compound, space group, case, functional, remark, γ_surf [J/m^2]
MnAlSi, #62, "(010)-oriented surface, 7.6 Å thick film", LDA, doubtful: it includes the strain energy of another functional's geometry, 2.79